Within LAK, Si substituting for P (site 3 of 5) in In2GaAl2P5 in Cm (1 in 15) (remark: doubtful: it includes the strain energy of another functional's geometry) is found to have a substitution energy of 2.32 eV.
Within r²SCAN+D3(BJ), I at the Se position (site 1 of 3) in Mo2SSe3 in No. 156 (1 out of 12) is found to have a substitution energy of 1.70 eV.
Cd at the Li position (9-fold site) in hexagonal Li3P in No. 194 (+2% biaxial strain in the (0001) plane, 1/54 doping) was studied in PBE+D3(BJ) (remark: doubtful: it includes the strain energy of another functional's geometry), where its substitution energy equals 1.27 eV.
Within LDA, P at the O position (next to 1 Ir) in IrBa2O4 in No. 139 (1 out of 20) is found to have a substitution energy of 5.15 eV.
Ir substituting for Ni in B20 NiSi in P213 (1 in 16) was studied in PBEsol, where its substitution energy equals -0.30 eV.
Within PBE, C substituting for N (site 3 of 3) in BaSi6N8 in Imm2 (1 in 16) is found to have a substitution energy of 3.83 eV.
Ge substituting for P in cristobalite-type BPO4 in I-4 (1 in 5) was studied in optB88-vdW (remark: doubtful: it includes the strain energy of another functional's geometry), where its substitution energy equals 4.71 eV.
Pb at the Bi position in α-BiLi (1 out of 16) was studied in PBEsol, where its substitution energy equals 0.20 eV.